Simulation summary

Calculations on Ag on Hf's site in HfZrO4 in Pc (polar orthorhombic phase, Hf and Zr in alternate (001) planes, charge -2, spin 1/2, about C1 symmetry, nucleus: O with 1 Hf at 2.01 Å, 1 Zr at 2.10 Å and 1 Ag at 2.16 Å, 2.16 Å from the atom with the most spin) with HSE06 yield an isotropic ¹⁷O hyperfine coupling a of -55.4 MHz, an axial ¹⁷O hyperfine coupling b (A∥ = a + 2b) of -20.8 MHz, a quadrupole coupling eQVzz/h of ¹⁷O of -3.25 MHz, a field-gradient asymmetry η of 0.79, a net spin on the atom (in its Voronoi cell) of 0.125 electrons and a net s spin on the atom (in its PAW sphere) of 0.007 electrons. With r2SCAN on HSE06 geometries, we obtain for the silicon-aluminum pair (Si$_\text{Hf}$–Al$_\text{Hf}$) in m-hafnium(IV) oxide (charge 0, spin 1/2, about C1 symmetry, nucleus: O with 1 O at 2.13 Å and 3 Hf at 2.14 to 2.20 Å, with the most spin) (remark: a lower, rearranged state exists; in a test radical the isotropic part was over 25% off the all-electron value) an isotropic ¹⁷O hyperfine coupling a of -106 MHz and an axial ¹⁷O hyperfine coupling b (A∥ = a + 2b) of -88.3 MHz. With PBEsol on HSE06 geometries, we obtain for a gold dopant on a germanium site in rutile germanium(IV) oxide (charge 0, spin 1/2, about C2h symmetry, nucleus: O with 3 Ge at 1.88 to 1.90 Å, 4.34 Å from the atom with the most spin, mean of 2 alike) an isotropic ¹⁷O hyperfine coupling a of -10.1 MHz, an axial ¹⁷O hyperfine coupling b (A∥ = a + 2b) of -1.13 MHz, a quadrupole coupling eQVzz/h of ¹⁷O of 7.90 MHz and a net spin on the atom (in its Voronoi cell) of 0.007 electrons. With HSE06, we obtain for the magnesium-hafnium pair (Mg$_\text{Zr}$–Hf$_\text{Zr}$) in baddeleyite (zirconium(IV) oxide) (charge -1, spin 1/2, about C1 symmetry, nucleus: O with 1 Hf at 2.05 Å and 2 Zr at 2.08 to 2.21 Å, 2.68 Å from the atom with the most spin) (remark: this charge is never the stable one) an isotropic ¹⁷O hyperfine coupling a of -12.1 MHz, an axial ¹⁷O hyperfine coupling b (A∥ = a + 2b) of -9.39 MHz, a net spin on the atom (in its Voronoi cell) of 0.053 electrons, a net s spin on the atom (in its PAW sphere) of 0.002 electrons and a net p spin on the atom (in its PAW sphere) of 0.048 electrons. With HSE06, we obtain for a vanadium dopant on a titanium site in anatase titanium(IV) oxide in I4$_{1}$/amd (charge 0, spin 1/2, about Cs symmetry, nucleus: O with 2 Ti at 1.88 to 1.90 Å and 1 V at 2.08 Å, 2.08 Å from the atom with the most spin) an isotropic ¹⁷O hyperfine coupling a of 0.35 MHz, an axial ¹⁷O hyperfine coupling b (A∥ = a + 2b) of -3.15 MHz, a quadrupole coupling eQVzz/h of ¹⁷O of 1.79 MHz, a field-gradient asymmetry η of 0.37, a net spin on the atom (in its Voronoi cell) of 0.017 electrons and a net p spin on the atom (in its PAW sphere) of 0.006 electrons. With PBEsol on HSE06 geometries, we obtain for the hydrogen-vacancy pair (H$_\text{i}$–V$_\text{O}$) in theta-aluminum(III) oxide (charge 0, spin 1/2, on the O site with 3 Al at a mean 1.79 Å, about Cs symmetry, nucleus: O with 3 Al at 1.76 to 1.86 Å, 1.76 Å from the atom with the most spin, mean of 2 alike) (remark: this charge is never the stable one) an isotropic ¹⁷O hyperfine coupling a of -48.3 MHz, an axial ¹⁷O hyperfine coupling b (A∥ = a + 2b) of -5.17 MHz, a quadrupole coupling eQVzz/h of ¹⁷O of 2.50 MHz and a net spin on the atom (in its Voronoi cell) of 0.041 electrons. Calculations on F on O's site next to a vacancy of Mg in MgO in Fm-3m (charge +1, spin 1, about Cs symmetry, nucleus: O with 6 Mg at 2.05 to 2.14 Å, 5.91 Å from the atom with the most spin) with HSE06 (remark: HSE06, which gave the structure, may spread the hole too far) yield an isotropic ¹⁷O hyperfine coupling a of -0.86 MHz, an axial ¹⁷O hyperfine coupling b (A∥ = a + 2b) of -2.58 MHz, a quadrupole coupling eQVzz/h of ¹⁷O of -0.68 MHz, a field-gradient asymmetry η of 0.47, a net spin on the atom (in its Voronoi cell) of 0.028 electrons and a net p spin on the atom (in its PAW sphere) of 0.025 electrons. With r2SCAN on HSE06 geometries, we obtain for B on Si's site next to S on O's site in α-quartz SiO2 in P3221 (charge +2, spin 1/2, about C1 symmetry, nucleus: O with 2 Si at 1.62 Å, 2.83 Å from the atom with the most spin) (remark: in a test radical the isotropic part was over 25% off the all-electron value) an isotropic ¹⁷O hyperfine coupling a of -17.4 MHz and an axial ¹⁷O hyperfine coupling b (A∥ = a + 2b) of -5.59 MHz.